Computed values

Within r²SCAN, HfMnPt2 in P4/mmm is found to have a Hf 5d orbital occupancy per atom of 3.0, an E<sub>F</sub>-referenced center of mass of the occupied Hf 5d partial DOS of -3.76 eV, a Mn 3d orbital occupancy per atom of 5.5, an E<sub>F</sub>-referenced center of mass of the occupied Mn 3d partial DOS of -3.32 eV, a Pt 5d orbital occupancy per atom of 9.0 and an E<sub>F</sub>-referenced center of mass of the occupied Pt 5d partial DOS of -4.14 eV.
Within r²SCAN, Sc<sub>6</sub>InS<sub>3</sub> in P2<sub>1</sub>/m is found to have a S 3p orbital occupancy per atom of 4.7 and an E<sub>F</sub>-referenced center of mass of the occupied S 3p partial DOS of -5.41 eV.
CsUO<sub>2</sub>(SeO<sub>3</sub>)Cl in P2<sub>1</sub>/c was studied in r²SCAN, where its Se 4p orbital occupancy per atom equals 2.1, its DOS-weighted average of E − E<sub>VBM</sub> over occupied Se 4p states equals -4.57 eV, its Cl 3p orbital occupancy per atom equals 5.5, its DOS-weighted average of E − E<sub>VBM</sub> over occupied Cl 3p states equals -0.80 eV, its O 2p orbital occupancy per atom equals 4.6 and its DOS-weighted average of E − E<sub>VBM</sub> over occupied O 2p states equals -2.38 eV.
Within r²SCAN, La<sub>3</sub>Ni<sub>7</sub>Ge<sub>4</sub> in C2/m is found to have a Ge 4s orbital occupancy per atom of 1.4, an E<sub>F</sub>-referenced center of mass of the occupied Ge 4s partial DOS of -9.02 eV, a Ge 4p orbital occupancy per atom of 3.0 and an E<sub>F</sub>-referenced center of mass of the occupied Ge 4p partial DOS of -3.32 eV.
La<sub>3</sub>PdPt<sub>2</sub> in R-3c was studied in r²SCAN, where its La 5d orbital occupancy per atom equals 2.1, its E<sub>F</sub>-referenced center of mass of the occupied La 5d partial DOS equals -2.57 eV, its La 4f orbital occupancy per atom equals 0.2, its E<sub>F</sub>-referenced center of mass of the occupied La 4f partial DOS equals -2.74 eV, its Pd 4d orbital occupancy per atom equals 9.2 and its E<sub>F</sub>-referenced center of mass of the occupied Pd 4d partial DOS equals -3.63 eV.
Co<sub>3</sub>Al<sub>3</sub>Si<sub>4</sub> in Im-3m was studied in r²SCAN, where its Co 3d orbital occupancy per atom equals 8.1, its E<sub>F</sub>-referenced center of mass of the occupied Co 3d partial DOS equals -2.27 eV, its Al 3p orbital occupancy per atom equals 2.0, its E<sub>F</sub>-referenced center of mass of the occupied Al 3p partial DOS equals -4.50 eV, its Si 3p orbital occupancy per atom equals 2.7 and its E<sub>F</sub>-referenced center of mass of the occupied Si 3p partial DOS equals -4.68 eV.
BaAg<sub>2</sub>O<sub>2</sub> in I4<sub>1</sub>/amd was studied in r²SCAN, where its Ag 4d orbital occupancy per atom equals 9.7, its DOS-weighted average of E − E<sub>VBM</sub> over occupied Ag 4d states equals -3.27 eV, its Ba 5p orbital occupancy per atom equals 5.9, its DOS-weighted average of E − E<sub>VBM</sub> over occupied Ba 5p states equals -11.65 eV, its O 2p orbital occupancy per atom equals 5.2 and its DOS-weighted average of E − E<sub>VBM</sub> over occupied O 2p states equals -2.48 eV.
Within r2SCAN+rVV10, LaPuBr<sub>5</sub> in P2<sub>1</sub>/m is found to have a Br 4p orbital occupancy per atom of 5.3 and a DOS-weighted average of E − E<sub>VBM</sub> over occupied Br 4p states of -4.41 eV.
Ta4V2Au3C3 in C2/c was studied in r²SCAN, where its Ta 5d orbital occupancy per atom equals 3.9, its E<sub>F</sub>-referenced center of mass of the occupied Ta 5d partial DOS equals -3.53 eV, its V 3d orbital occupancy per atom equals 3.8, its E<sub>F</sub>-referenced center of mass of the occupied V 3d partial DOS equals -2.38 eV, its Au 5d orbital occupancy per atom equals 9.5 and its E<sub>F</sub>-referenced center of mass of the occupied Au 5d partial DOS equals -4.98 eV.
Within r2SCAN+rVV10, BaAuBi3 in Pmn21 is found to have a Bi 6p orbital occupancy per atom of 3.5 and an E<sub>F</sub>-referenced center of mass of the occupied Bi 6p partial DOS of -2.65 eV.
C<sub>20</sub>H<sub>18</sub>Br<sub>4</sub>Cl<sub>2</sub>I<sub>2</sub>N<sub>2</sub>O<sub>2</sub> in P-1 was studied in r2SCAN+rVV10, where its Cl 3p orbital occupancy per atom equals 5.0 and its DOS-weighted average of E − E<sub>VBM</sub> over occupied Cl 3p states equals -3.74 eV.
YNiRh<sub>2</sub>Ga<sub>4</sub> in R-3m was studied in r²SCAN, where its Y 4d orbital occupancy per atom equals 2.1, its E<sub>F</sub>-referenced center of mass of the occupied Y 4d partial DOS equals -2.18 eV, its Ni 3d orbital occupancy per atom equals 8.9, its E<sub>F</sub>-referenced center of mass of the occupied Ni 3d partial DOS equals -2.23 eV, its Rh 4d orbital occupancy per atom equals 8.4 and its E<sub>F</sub>-referenced center of mass of the occupied Rh 4d partial DOS equals -2.91 eV.
Within r2SCAN+rVV10, Ba<sub>2</sub>AuGa in R3m is found to have a Ga 4p orbital occupancy per atom of 3.0 and an E<sub>F</sub>-referenced center of mass of the occupied Ga 4p partial DOS of -1.94 eV.
LaNi<sub>4</sub>Rh in Cmmm was studied in r²SCAN, where its La 5d orbital occupancy per atom equals 2.4, its E<sub>F</sub>-referenced center of mass of the occupied La 5d partial DOS equals -2.79 eV, its La 4f orbital occupancy per atom equals 0.2, its E<sub>F</sub>-referenced center of mass of the occupied La 4f partial DOS equals -1.78 eV, its Ni 3d orbital occupancy per atom equals 8.8 and its E<sub>F</sub>-referenced center of mass of the occupied Ni 3d partial DOS equals -1.86 eV.
Y<sub>2</sub>ScCu<sub>4</sub>Ge<sub>4</sub> in Immm was studied in r²SCAN, where its Ge 4s orbital occupancy per atom equals 1.4, its E<sub>F</sub>-referenced center of mass of the occupied Ge 4s partial DOS equals -9.05 eV, its Ge 4p orbital occupancy per atom equals 3.3 and its E<sub>F</sub>-referenced center of mass of the occupied Ge 4p partial DOS equals -3.02 eV.
Ni<sub>3</sub>TeO<sub>6</sub> in R3 was studied in r2SCAN+U, where its Ni 3d orbital occupancy per atom equals 8.2, its DOS-weighted average of E − E<sub>VBM</sub> over occupied Ni 3d states equals -2.57 eV, its Te 5s orbital occupancy per atom equals 0.7, its DOS-weighted average of E − E<sub>VBM</sub> over occupied Te 5s states equals -10.07 eV, its Te 5p orbital occupancy per atom equals 1.2 and its DOS-weighted average of E − E<sub>VBM</sub> over occupied Te 5p states equals -6.04 eV.
CsCdInCl<sub>6</sub> in P312 was studied in r2SCAN+rVV10, where its In 5p orbital occupancy per atom equals 1.4, its Cl 3p orbital occupancy per atom equals 5.6 and its DOS-weighted average of E − E<sub>VBM</sub> over occupied Cl 3p states equals -1.12 eV.
Within r²SCAN, Zr<sub>2</sub>Zn<sub>3</sub>Sn in Fmmm is found to have a Sn 5p orbital occupancy per atom of 3.5 and an E<sub>F</sub>-referenced center of mass of the occupied Sn 5p partial DOS of -3.40 eV.
In<sub>2</sub>SnAs<sub>3</sub> in Imm2 was studied in r2SCAN+rVV10, where its In 5s orbital occupancy per atom equals 1.1, its E<sub>F</sub>-referenced center of mass of the occupied In 5s partial DOS equals -6.64 eV, its In 5p orbital occupancy per atom equals 1.7, its Sn 5s orbital occupancy per atom equals 1.4, its E<sub>F</sub>-referenced center of mass of the occupied Sn 5s partial DOS equals -8.02 eV and its Sn 5p orbital occupancy per atom equals 2.2.
Sr<sub>2</sub>MgAu<sub>4</sub>Ga<sub>3</sub> in P-4m2 was studied in r²SCAN, where its Au 5d orbital occupancy per atom equals 9.7, its E<sub>F</sub>-referenced center of mass of the occupied Au 5d partial DOS equals -5.04 eV, its Ga 4s orbital occupancy per atom equals 1.5, its E<sub>F</sub>-referenced center of mass of the occupied Ga 4s partial DOS equals -6.34 eV, its Ga 4p orbital occupancy per atom equals 2.7 and its E<sub>F</sub>-referenced center of mass of the occupied Ga 4p partial DOS equals -2.85 eV.
KNaMnSi4O10 in P-1 was studied in r2SCAN+U, where its O 2p orbital occupancy per atom equals 5.2 and its DOS-weighted average of E − E<sub>VBM</sub> over occupied O 2p states equals -4.50 eV.
HfMn<sub>6</sub>GaSn<sub>5</sub> in P-6m2 was studied in r²SCAN, where its Hf 5d orbital occupancy per atom equals 3.1, its E<sub>F</sub>-referenced center of mass of the occupied Hf 5d partial DOS equals -2.10 eV, its Mn 3d orbital occupancy per atom equals 5.7, its E<sub>F</sub>-referenced center of mass of the occupied Mn 3d partial DOS equals -2.66 eV, its Ga 4s orbital occupancy per atom equals 1.3 and its E<sub>F</sub>-referenced center of mass of the occupied Ga 4s partial DOS equals -6.77 eV.
Within r2SCAN+rVV10, C7H6BrNO in P21/c is found to have a C 2p orbital occupancy per atom of 2.8, a DOS-weighted average of E − E<sub>VBM</sub> over occupied C 2p states of -4.76 eV, a H 1s orbital occupancy per atom of 0.7, a DOS-weighted average of E − E<sub>VBM</sub> over occupied H 1s states of -5.97 eV, an O 2p orbital occupancy per atom of 4.5 and a DOS-weighted average of E − E<sub>VBM</sub> over occupied O 2p states of -4.57 eV.
Y<sub>2</sub>ScMg in Imm2 was studied in r²SCAN, where its Y 4d orbital occupancy per atom equals 2.3, its E<sub>F</sub>-referenced center of mass of the occupied Y 4d partial DOS equals -0.92 eV, its Sc 3d orbital occupancy per atom equals 1.8 and its E<sub>F</sub>-referenced center of mass of the occupied Sc 3d partial DOS equals -0.70 eV.